Formula, Symmetry, Method, Computed band gap [eV]
C5H6O2, P212121, HSE06, 3.82
FeMg2YbH8, P-3m1, HSE06, 1.80